## hexagonal W₂MoTe₄Se₂ (P6̄m2)
r2SCAN+rVV10 results
volume: 24.7 Å³ per atom

## Y2TiTaSi2 (P-4m2)
DFT (r2SCAN) results
volume: 20.6 Å³ per atom